## Ag3MgSc2 (P4/mmm)
DFT-r2SCAN results
remark: metallic, and in good metals electrons carry most of the heat
ratio of bulk to shear moduli (K/G): 2.53
longitudinal sound velocity: 4.42 km s⁻¹
transverse wave speed cT: 2.25 km s⁻¹
average sound speed v_avg: 2.52 km s⁻¹
Debye temperature (ΘD): 280 K
minimal lattice thermal conductivity (k_min): 0.69 W/(m·K)

## MgKCsH4 (Cmcm)
DFT-r2SCAN results
shortest Mg–H distance: 1.93 Å
shortest K–H distance: 2.80 Å
shortest Cs–H distance: 2.96 Å